DFT results

* monoclinic Hf4NbS10 (C2/m), nanosheet, 1 monolayer: HSE06+D3(BJ) calculated VBM–CBM gap 0.00 eV
* delafossite CuInO2, Zr substitutional on Cu (ZrCu), 1 out of 13: HSE06 hybrid DFT calculated maximum bandgap in the neighbourhood of the Fermi energy 1.055 eV, calculated energy separation between the highest filled and lowest empty states 0.000 eV
* TiCo6Al5 (Cmmm), neutral Co vacancy (next to 6 Al and 2 Ti), 36-atom cell, from the pure elements: GGA-PBEsol E_f 1.25 eV
* hexagonal Ag3Sn (P63/mmc): r²SCAN+rVV10 N(E) within ~0.4 eV of E_F 0.250 states/eV per atom
* tetragonal MnAl4 (I4/m), (110)-oriented surface, 4.4 Å thick layer: PBEsol+DMFT largest long-lived d-shell local moment in the paramagnetic state 2.551 μ_B, largest instantaneous d-shell magnetic moment 2.920 μ_B
* orthorhombic La6AgAu3 (Amm2): r²SCAN+D3(BJ)-ATM N(E) within ~0.4 eV of E_F 0.977 states/eV per atom, ΔE_mix vs. I4/mmm La3Au2 and I4/mmm La3Ag2 -1.448 meV atom⁻¹
* orthorhombic Ag3GaAl2 (Pmmn), (010)-oriented surface, 8.7 Å thick layer: r2SCAN meta-GGA E_surf 0.96 J/m²
* Ca2Rh2SnSiN2 (P21/m): PET-OMAD-S (machine-learned potential) compression modulus 93 GPa